Computed values

| crystal | symmetry | system | functional | remark | energy of formation [eV/atom] | lab value |
|---|---|---|---|---|---|---|
| Hf1 Nb1 O8 Zr2 | I-42m, #121 | - | GGA-PBEsol | - | -3.24 | - |
| Gd3 O7 Sb1 | Cmcm, #63 | - | PBE+U | - | -3.35 | - |
| Ag2 Br4 Pd1 | P4/mmm, #123 | - | PET-OMAD-S (machine-learned potential) | - | -0.30 | - |
| Bi1 Sb1 Se1 Te2 | R3m, #160 | - | PBE+D3 | - | -0.28 | - |
| 6H-SiC | P6_3mc, #186 | started as P63mc | GGA-PBE | doubtful: it includes the strain energy of another functional's geometry | -0.27 | formation enthalpy -0.338 eV/atom (6H, 298 K) |
| In4 S1 Se2 Te1 | P3m1, #156 | - | PET-OMat-S+D3(BJ) (machine-learned potential) | - | -0.45 | - |
| Hf2 In1 S3 | P-3m1, #164 | - | GGA-PBEsol | doubtful: it includes the strain energy of another functional's geometry | -1.23 | - |
| Ge2 Mn2 S1 Se2 Te1 | Pm, #6 | - | optB88-vdW | not the ground state; doubtful: it includes the strain energy of another functional's geometry | -0.25 | - |
| Au1 In1 Li6 S4 | R-3, #148 | - | GGA-PBE | doubtful: it includes the strain energy of another functional's geometry | -0.86 | - |
| Nb3 Pb2 Ta3 | R32, #155 | - | PET-OMAD-S (machine-learned potential) | - | 0.16 | - |
| Al1 Ga1 N4 Y2 | R3m, #160 | - | GGA-PBEsol | - | -1.11 | - |
| Hf1 O4 Sn1 | R-3m, #166 | - | TPSS | doubtful: it includes the strain energy of another functional's geometry | -2.53 | - |
| In2AlP2As | P3m1 | - | PBE+D4 | - | -0.31 | - |
| rutile NbO2 | P4_2/mnm, #136 | - | GGA-PBEsol | doubtful | -2.62 | formation enthalpy -190.9 kcal/mol (tetragonal, TiO2 type, 298 K) |
| Cu1 S2 Zn1 | P-6m2, #187 | - | PBE+D3(BJ) | - | -0.31 | - |
| Ge1 Pb1 Sn2 | Pm, #6 | - | WC | - | 0.16 | - |
| Ti3NbC4 | P-43m | - | GGA-PBE | doubtful: it includes the strain energy of another functional's geometry | -0.20 | - |
| O2 Pb1 Sn1 | P4mm, #99 | - | LDA | doubtful: it includes the strain energy of another functional's geometry | -1.38 | - |
| Co1 Ni1 Ru2 Si8 | C2/m, #12 | - | GGA-PBE | - | -0.35 | - |
| Ir2 S7 Sr3 | C2/m, #12 | - | PET-OMat-S (machine-learned potential) | - | -0.96 | - |
| Cd3 Hg1 Te6 Zn2 | P3m1, #156 | - | optB88-vdW | - | -0.32 | - |
| Mo1 O6 W1 | P4/mmm, #123 | - | GGA-PBE | doubtful: it includes the strain energy of another functional's geometry | -1.99 | - |
| Na2Ca6BiSbO12 | R-3 | - | GGA-PBE | - | -2.23 | - |
| S1 Se1 Sn3 Te1 | P3m1, #156 | - | MACE-MPA-0 (machine-learned potential) | - | -0.37 | - |
| Co1 Cs2 F10 Fe3 | P-1, #2 | - | PBE+U | - | -2.65 | - |
| Co1 Cu2 | P-3m1, #164 | - | GGA-PBEsol | - | 0.10 | - |
| Ba1 Co2 O5 Sc1 | P4/nmm, #129 | - | PBE+U | - | -2.35 | - |
| Ga2 In2 S1 Se3 | P3m1, #156 | - | PBE+D3(BJ) | - | -0.53 | - |
| Al2 Nb3 Ta3 | Pmm2, #25 | - | GGA-PBE | - | -0.15 | - |
| K2YAuCl6 | Fm-3m | - | SevenNet-0 (machine-learned potential) | - | -1.73 | - |
| Ag1 Al1 | R-3m, #166 | started as CuPt type | LAK | doubtful: it includes the strain energy of another functional's geometry | 0.10 | - |
| Co2 Cu1 | P4/mmm, #123 | - | GGA-PBEsol | - | 0.83 | - |